Simulation summary

- orthorhombic Y₂ScN₃ in Immm: r2SCAN+SOC valence spin splitting 0.00 meV, valence spin splitting coefficient α 0.00 eV Å, conduction spin splitting 0.00 meV, conduction spin splitting coefficient α 0.00 eV Å
- rhombohedral Na₃Sc₂(BO₃)₃ in R-3c: r2SCAN+SOC valence spin splitting 0.00 meV, valence spin splitting coefficient α 0.00 eV Å, conduction spin splitting 0.00 meV, conduction spin splitting coefficient α 0.00 eV Å
- triclinic Ag₂InAsS₄ in P1: r2SCAN+SOC valence spin splitting 4 meV, valence spin splitting coefficient α 0.09 eV Å, conduction spin splitting 16 meV
- orthorhombic CsCeAgS₃ in Cmcm: r2SCAN+SOC valence spin splitting 0.00 meV, valence spin splitting coefficient α 0.00 eV Å, conduction spin splitting 0.00 meV, conduction spin splitting coefficient α 0.00 eV Å
- C12H20Cl2ORuS in P-1: r2SCAN+SOC valence spin splitting 0.00 meV, valence spin splitting coefficient α 0.00 eV Å, conduction spin splitting 0.00 meV, conduction spin splitting coefficient α 0.00 eV Å
- CsSrGaSe3 in Cmcm: r2SCAN+SOC valence spin splitting 0.00 meV, valence spin splitting coefficient α 0.00 eV Å, conduction spin splitting 0.00 meV, conduction spin splitting coefficient α 0.00 eV Å
- monoclinic CsHIBr in Pm: r2SCAN+SOC valence spin splitting 0.00 meV, conduction spin splitting 0.00 meV, conduction spin splitting coefficient α 0.06 eV Å
- rhombohedral RbNa₂Ag₃Sb₂ in R-3m: r2SCAN+SOC valence spin splitting 0.00 meV, valence spin splitting coefficient α 0.00 eV Å, conduction spin splitting 0.00 meV, conduction spin splitting coefficient α 0.00 eV Å
- monoclinic Al₂SeSCl₂ in Cm: r2SCAN+SOC valence spin splitting 51 meV, conduction spin splitting 0.00 meV
- rhombohedral Li₃Tl₃CdCl₈ in R-3m: r2SCAN+SOC valence spin splitting 0.00 meV, valence spin splitting coefficient α 0.00 eV Å, conduction spin splitting 0.00 meV, conduction spin splitting coefficient α 0.00 eV Å
- triclinic Ag₂VO₂(AsO₄) in P-1: r2SCAN+SOC valence spin splitting 0.00 meV, valence spin splitting coefficient α 0.00 eV Å, conduction spin splitting 0.00 meV, conduction spin splitting coefficient α 0.00 eV Å
- tetragonal Ti₂Pt₂AlSb in I-42d: r2SCAN+SOC valence spin splitting 0.00 meV, conduction spin splitting 0.00 meV
- trigonal Cs₂La₂TeS₃ in P3m1: r2SCAN+SOC valence spin splitting 0.00 meV, conduction spin splitting 0.00 meV
- Mg2Al2Te5 in P-3m1: r2SCAN+SOC valence spin splitting 0.00 meV, valence spin splitting coefficient α 0.00 eV Å, conduction spin splitting 0.00 meV, conduction spin splitting coefficient α 0.00 eV Å
- C8H14F3PS in P-1: r2SCAN+SOC valence spin splitting 0.00 meV, valence spin splitting coefficient α 0.00 eV Å, conduction spin splitting 0.00 meV, conduction spin splitting coefficient α 0.00 eV Å
- triclinic C₂₀H₄₀N₄P₂ in P-1: r2SCAN+SOC valence spin splitting 0.00 meV, valence spin splitting coefficient α 0.00 eV Å, conduction spin splitting 0.00 meV, conduction spin splitting coefficient α 0.00 eV Å
- BaGeF6 in R-3m: r2SCAN+SOC valence spin splitting 0.00 meV, valence spin splitting coefficient α 0.00 eV Å, conduction spin splitting 0.00 meV, conduction spin splitting coefficient α 0.00 eV Å
- Ruddlesden-Popper SrLa₂Al₂O₇: r2SCAN+SOC valence spin splitting 0.00 meV, valence spin splitting coefficient α 0.00 eV Å, conduction spin splitting 0.00 meV, conduction spin splitting coefficient α 0.00 eV Å
- orthorhombic LaAgTe₂ in Amm2: r2SCAN+SOC valence spin splitting 42 meV, conduction spin splitting 0.00 meV, conduction spin splitting coefficient α 0.20 eV Å
- rhombohedral Rb₃(CO₃)F in R-3c: r2SCAN+SOC valence spin splitting 0.00 meV, valence spin splitting coefficient α 0.00 eV Å, conduction spin splitting 0.00 meV, conduction spin splitting coefficient α 0.00 eV Å
- rhombohedral Nb₃AsP₆O₂₄ in R3: r2SCAN+SOC valence spin splitting 0.00 meV, conduction spin splitting 0.00 meV
- tetragonal MgInRhO₄ in P4₁22: r2SCAN+SOC valence spin splitting 8 meV, valence spin splitting coefficient α 0.07 eV Å, conduction spin splitting 0.00 meV
- triclinic C₇H₁₃ClOPdS in P-1: r2SCAN+SOC valence spin splitting 0.00 meV, valence spin splitting coefficient α 0.00 eV Å, conduction spin splitting 0.00 meV, conduction spin splitting coefficient α 0.00 eV Å
- rhombohedral Na₃CuSe₂ in R-3c: r2SCAN+SOC valence spin splitting 0.00 meV, valence spin splitting coefficient α 0.00 eV Å, conduction spin splitting 0.00 meV, conduction spin splitting coefficient α 0.00 eV Å